m-HfO$_{2}$, nickel atom occupying a hafnium lattice site, net spin 2 μB at charge 0 and 1 μB at charge -1 by HISS (remark: the spin is unsure; a lower electronic state was found; the host also self-traps holes; from an extrapolated curve; such barriers missed their lab check, and real ones can be far lower) => classical capture barrier from the configuration-coordinate curves (hole capture at charge -1) 0.00 eV